DFT results

According to r²SCAN shifted to the HSE06 gap, IrF4 in Fdd2 has a long-wavelength index of refraction of 2.05, a high-frequency dielectric constant ε_∞ of 4.18, a 589 nm refractive index of 2.50, a long-wavelength Δn of 0.252, a birefringence Δn at 589 nm of 0.887 and a direct absorption onset at α = 1 μm⁻¹ of 1.92 eV.
According to r²SCAN shifted to the HSE06 gap with spin–orbit coupling, BiMgF5 in Immm has a long-wavelength index of refraction of 1.60, a high-frequency dielectric constant ε_∞ of 2.55, a 589 nm refractive index of 1.62, a long-wavelength Δn of 0.043, a birefringence Δn at 589 nm of 0.042 and an Abbe coefficient of 33.
At the r²SCAN shifted to the HSE06 gap level, SrZnB2O5 in C2 shows a long-wavelength index of refraction of 1.66, a high-frequency dielectric constant ε_∞ of 2.77, a 589 nm refractive index of 1.68, a long-wavelength Δn of 0.072, a birefringence Δn at 589 nm of 0.075 and an Abbe coefficient of 65.
According to r²SCAN+rVV10 shifted to the HSE06 gap, AgHgSBr in Pmma has a long-wavelength index of refraction of 2.32, a high-frequency dielectric constant ε_∞ of 5.38, a 589 nm refractive index of 2.46, a long-wavelength Δn of 0.106, a birefringence Δn at 589 nm of 0.125 and a direct absorption onset at α = 1 μm⁻¹ of 2.71 eV.
According to r²SCAN shifted to the HSE06 gap, sodium monouranate in Cmmm has a long-wavelength index of refraction of 1.78, a high-frequency dielectric constant ε_∞ of 3.17, a 589 nm refractive index of 1.82, a long-wavelength Δn of 0.250, a birefringence Δn at 589 nm of 0.279 and an Abbe coefficient of 29.
At the r²SCAN shifted to the HSE06 gap level, Ba3MgSb2O9 in P-3m1 shows a long-wavelength index of refraction of 1.98, a high-frequency dielectric constant ε_∞ of 3.93, a 589 nm refractive index of 2.04, a long-wavelength Δn of 0.015, a birefringence Δn at 589 nm of 0.023 and a direct absorption onset at α = 1 μm⁻¹ of 2.92 eV.
According to r²SCAN shifted to the HSE06 gap, Ac(CN2)Cl in P2_1/m has a long-wavelength index of refraction of 2.00, a high-frequency dielectric constant ε_∞ of 4.02, a 589 nm refractive index of 2.05, a long-wavelength Δn of 0.395, a birefringence Δn at 589 nm of 0.434 and an Abbe coefficient of 34.
According to r²SCAN shifted to the HSE06 gap with spin–orbit coupling, AgAu3S2 in R-3m has a long-wavelength index of refraction of 2.85, a high-frequency dielectric constant ε_∞ of 8.11, a 589 nm refractive index of 3.32, a long-wavelength Δn of 0.268, a birefringence Δn at 589 nm of 0.473 and a direct absorption onset at α = 1 μm⁻¹ of 2.06 eV.
At the r²SCAN shifted to the HSE06 gap level, silver(I) hexafluoroarsenate in R-3 shows a long-wavelength index of refraction of 1.49, a high-frequency dielectric constant ε_∞ of 2.21, a 589 nm refractive index of 1.50, a long-wavelength Δn of 0.004, a birefringence Δn at 589 nm of 0.005 and an Abbe coefficient of 65.
At the r²SCAN+rVV10 shifted to the HSE06 gap level, Ag14Sn2Te9 in P-1 shows a long-wavelength index of refraction of 3.81, a high-frequency dielectric constant ε_∞ of 14.5, a 589 nm refractive index of 4.22, a long-wavelength Δn of 0.410, a birefringence Δn at 589 nm of 0.843 and a direct absorption onset at α = 1 μm⁻¹ of 1.00 eV.
At the r²SCAN shifted to the HSE06 gap level, Sr3Gd4O9 in R3 shows a long-wavelength index of refraction of 1.90, a high-frequency dielectric constant ε_∞ of 3.62, a 589 nm refractive index of 1.94, a long-wavelength Δn of 0.005, a birefringence Δn at 589 nm of 0.007 and an Abbe coefficient of 38.
According to r²SCAN shifted to the HSE06 gap, SrOsF6 in P-1 has a long-wavelength index of refraction of 1.64, a high-frequency dielectric constant ε_∞ of 2.69, a 589 nm refractive index of 1.66, a long-wavelength Δn of 0.066, a birefringence Δn at 589 nm of 0.070 and a direct absorption onset at α = 1 μm⁻¹ of 3.77 eV.